formula	symmetry	case	functional	remark	ΔE_sub [eV]
Ga4AlN3P2	C2	Si substituting for Ga (4-fold site), 1 in 12	WC	doubtful: it includes the strain energy of another functional's geometry	0.4
Pb₄Sn₂S₅Se	Pm	As dopant on a S site (site 1 of 5), 1 out of 20	DFT-HSE06	doubtful: it includes the strain energy of another functional's geometry	1.6